Computed values

We ran MACE-MPA-0+D3(BJ) (machine-learned potential) on the (11-20) surface of InGaN2 (space group R3m) (10.2 Å film) and found that its specific surface energy is 1.51 J/m2.